Formula	Space group	System	Method	Calculated minimum direct band gap [eV]	experiment
wurtzite CdSe	P63mc	-	HSE06@PBE	1.450	band gap 1.74 eV (300 K)
SrIn2As2	P63/mmc, No. 194	-3.6% axial strain in the [11-20] direction	DFT-HSE06	0.454	-
GeBi2Se2Te2	Imm2, No. 44	-	DFT-r2SCAN	0.255	-
ordered Hf0.5Zr0.5O2	P-4m2, No. 115	biaxially strained by -0.75% in the (001) plane	HSE06@PBE	6.408	-
C	Fd-3m	+0.5% biaxial strain in the (001) plane	DFT-HSE06	6.828	unstrained C (diamond, Fd-3m): smallest direct gap 7.3 eV
Ba2SrP2O8	R-3m, No. 166	-	DFT-PBEsol	5.527	-
ordered Ge0.25Si0.75	Pmc21, No. 26	[001]–[100] shear strain: +2.25%	DFT-HSE06	0.983	-
tin tetrachloride	P2/c, No. 13	-	HSE03	3.373	-
CuAu-ordered Al0.5Ga0.5N	-	biaxially strained by -2% in the (001) plane	PBEsol+D3	2.989	-
NiAs-type magnesium selenide	P63/mmc, No. 194	-	rSCAN	3.199	MgSe (zinc blende, F-43m): band gap 4.05 eV (300 K)
SnSiO4	F-43m	-	GW (G₀W₀@LDA)	5.992	-
Ba2SnTiO6	P4/mmm, No. 123	at 8 GPa	DFT-r2SCAN	3.307	-
WMoO6	P21	-	r²SCAN+rVV10	1.585	-
Ca3SiSe	P3m1, No. 156	-	HSE06+D3(BJ)-ATM	1.458	-
AlB4N5	Fmm2, No. 42	-	PBE+D3(BJ)	2.968	-
Cs2SnBr3I3	Fmm2, No. 42	[001]–[010] shear strain: +1.5%	HSE06@PBE	1.074	unstrained Cs2SnBr3I3 (cubic, Fm-3m): band gap 1.43 eV